* beta-trisilicon tetranitride, -1.6% uniaxial strain along [0001]: GFN1-xTB (tight binding) electron effective mass m* 1.20 m0; vs observed: Si3N4 (amorphous): electron mass = 0.5 m_e (film, approximate value)
* Mg3Zn4Se7 in R3m, no. 160: HSE12 electron effective mass m* 0.17 m0